{"formula": "bare Al(111)", "case": "ordered monolayer of the carboxylic acid C13H26O2 (R-COOH → RCOO* + ½ H2, R = dodecyl), 4.84 molecules per nm², 1 per cell", "xc": "rev-vdW-DF2", "remark": "not checked against measurements; a thicker slab binds a little more weakly", "reaction energy per molecule relative to the uncoated surface and gas-phase molecules (negative = favorable) [eV]": -2.69, "area-normalized reaction energy with respect to the uncoated substrate and the vapor (negative values favorable) [eV/nm²]": -13.0}
{"formula": "clean Pt(111)", "case": "ordered monolayer of the sulfonic acid C6H6O3S (R-SO3H → RSO3* + ½ H2, R = phenyl), molecules packed at 5 per nm², 2 to a cell", "xc": "optB88-vdW on rev-vdW-DF2 geometries", "remark": "not checked against measurements; includes a rearrangement of the surface", "reaction energy per molecule relative to the uncoated surface and gas-phase molecules (negative = favorable) [eV]": -1.06}
{"formula": "bare wurtzite ZnO(10-10)", "case": "ordered monolayer of the phosphonic acid C11H25O3P (R-PO(OH)2 → RPO3H* + H*, R = undecyl, H* on a surface anion), 2.98 molecules per nm², 1 per cell", "xc": "r²SCAN+rVV10 on rev-vdW-DF2 geometries", "remark": "not checked against measurements", "reaction energy per molecule relative to the uncoated surface and gas-phase molecules (negative = favorable) [eV]": -4.24}
{"formula": "bare β-Ga2O3(010)", "case": "ordered monolayer of the sulfonic acid C6H6O3S (R-SO3H → RSO3* + H*, R = phenyl, H* on a surface anion), 4.37 molecules per nm², 3 per cell", "xc": "optB88-vdW on rev-vdW-DF2 geometries", "remark": "not checked against measurements; the uncoated surface has a lower, rebuilt form", "reaction energy per molecule relative to the uncoated surface and gas-phase molecules (negative = favorable) [eV]": -3.06}